We ran PW91 on Cs₂CdHgCl₆ (No. 225) (remark: doubtful: it includes the strain energy of another functional's geometry) and found that its energy of mixing from CsCdCl3 and CsHgCl3 in the Pm-3m structure is 4.195 meV/atom.

We ran MACE-MPA-0 (machine-learned potential) on W₄Ag (No. 139) and found that its lowest optical phonon at the zone centre (negative if imaginary) is 76.21 cm⁻¹.

We ran PBEsol on V₃BiSb (No. 166) and found that its density of states within about 0.4 eV of the Fermi level is 0.935 states/eV per atom and its energy of mixing from V3Sb2 and V3Bi2 in the R-3m structure is 21.09 meV/atom.

When a (112̄0)-oriented TaWN₂ surface (No. 156) (7.6-Å-thick slab) is calculated with r2SCAN, the work function is 3.80 eV.

When a (112̄0)-oriented Al₂PAs surface (No. 160) (11.8-Å-thick slab) is calculated with PBEsol, the calculated band gap is 1.00 eV.

When a (111)-oriented Cu₃Ni surface (No. 221) (4.1-Å-thick slab) is calculated with WC (remark: doubtful: it includes the strain energy of another functional's geometry), the surface energy is 1.83 J/m2.

We ran optB88-vdW on the (110) surface of ScAuGe (F-43m) (8.9 Å film) and found that its work function is 3.95 eV.

When a sheet of alpha-MgCl2 (R-3m) (4 layers) is calculated with revPBE+D3(BJ), the calculated band gap is 5.92 eV. In experiments on bulk MgCl2 (R-3m), the band gap is 9.2 eV.

We ran r2SCAN on a (010)-oriented Ga₃PAs₂ surface (No. 44) (12.0-Å-thick slab) and found that its ionization potential is 5.29 eV.

When a (101)-oriented L10 NiFe surface (4.1-Å-thick slab) is calculated with CHGNet 0.3.0 (machine-learned potential), the surface energy is 1.26 J/m2.

When the (11-20) surface of PbSiGe2 (R3m) (6.2 Å film) is calculated with PBEsol, the surface energy is 0.66 J/m2.

We ran PBE on a (001)-oriented Co₃NiSi₄ surface (No. 4) (8.9-Å-thick slab) and found that its work function is 4.66 eV.

We ran PBE on GeSnSi₄N₈ (No. 6) and found that its density is 4.144 g/cm³, its mean distance to the nearest neighbour is 1.772 Å, its lattice constant a is 7.890 Å, its lattice constant b is 3.038 Å, its lattice constant c is 7.966 Å and its β of the conventional cell is 119.3 °.

When a (110)-oriented rock-salt KF surface (20.6-Å-thick slab) is calculated with HSE06@PBE, the electron affinity is 0.75 eV.

When Ag₄Al₃InTe₈ (No. 5) is calculated with RPBE, the electron effective mass is 0.10 m_e.

When a freestanding sheet of bulk Janus 3R-MoSSe (1-layer) is calculated with PBE+D3(BJ), the cleavage energy is 0.57 J/m2.

When a (110)-oriented LiAuCuIn surface (No. 216) (8.8-Å-thick slab) is calculated with PBE+D3 (remark: doubtful: it includes the strain energy of another functional's geometry), the surface energy is 1.26 J/m2.

When a (100)-oriented In₅P₂As₂Sb surface (No. 119) (6.5-Å-thick slab) is calculated with PBEsol, the ionization potential is 4.72 eV.

When a S dopant on a N site (S_{N}) (site 3 of 4) in WMoN₂ (No. 156) (25% S doping, -1.6% biaxial strain in the (0001) plane) is calculated with r2SCAN+rVV10, the density of states within about 0.4 eV of the Fermi level is 0.497 states/eV per atom.

We ran LAK on Se substituting for N (next to 1 Al and 3 In) in InAlN2 (R3m) (1 in 14) (remark: doubtful: it includes the strain energy of another functional's geometry) and found that its substitution energy is 3.48 eV.

When CdMg₂ZnO₄ (No. 6) is calculated with MACE-MPA-0 (machine-learned potential), the shear modulus (Hill average) is 32.63 GPa, the Young's modulus (Hill average) is 88.41 GPa, the highest zone-centre vibration of the computed cell is 547.8 cm⁻¹, the energy of mixing from CdZn3O4 and CdMg3O4 in the Pm structure is -3.933 meV/atom, the Poisson's ratio (Hill average) is 0.354 and the longitudinal speed of sound in a polycrystal is 5.656 km/s.

When Se substituting for P (site 1 of 2) in Mn2P (P-62m) (16.7% Se) is calculated with PBEsol, the density of states within about 0.4 eV of the Fermi level is 0.886 states/eV per atom, the spin polarisation near the Fermi level is 19.09 %, the net spin moment of the cell is 22.07 μB and the largest spin moment on one atom is 2.754 μB.

When a neutral Te-on-Se antisite (Te_{Se}) (site 2 of 2) in CsRbTeSe₄ (No. 8) (28-atom supercell) is calculated with PBEsol, the calculated widest gap near the Fermi level is 0.728 eV and the calculated gap between filled and empty levels is 0.728 eV.

We ran rSCAN on a film, in (100) orientation, of NbAl₃ (~8 Å thick, outermost Al replaced by W) and found that its density of states within about 0.2 eV of the Fermi level is 0.692 states/eV per atom.

When the (11-20) surface of HgZnS2 (P3m1) (5.9 Å film) is calculated with PET-OMat-S (machine-learned potential), the surface energy is 0.21 J/m2.

We ran PBEsol on a (112̄0)-oriented w-BN surface (No. 186) (5.1-Å-thick slab) and found that its surface energy is 2.48 J/m2.

When a (010)-oriented WSiGe surface (No. 59) (12.0-Å-thick slab) is calculated with PBEsol, the density of states within about 0.2 eV of the Fermi level is 0.629 states/eV per atom.

We ran PBEsol on a (010)-oriented TaVO₅ surface (No. 11) (9.3-Å-thick slab) and found that its ionization potential is 6.38 eV.

When NaTmO₂ (No. 141) is calculated with PBE, the calculated band gap is 0.20 eV.

When the (11-20) surface of MgBe2As2 (P-3m1) (3.8 Å film) is calculated with HSE06@PBE, the calculated smallest direct gap is 2.465 eV.

When a Zr dopant on a La site (Zr_{La}) in La₂Pd₅Au₅ (No. 164) (1 in every 6 substituted) is calculated with PBE, the density of states within about 0.4 eV of the Fermi level is 0.427 states/eV per atom.

When PdAu (No. 221) is calculated with MS2 (remark: doubtful: it includes the strain energy of another functional's geometry), the energy of mixing from Au and Pd in the Im-3m structure is -87.94 meV/atom.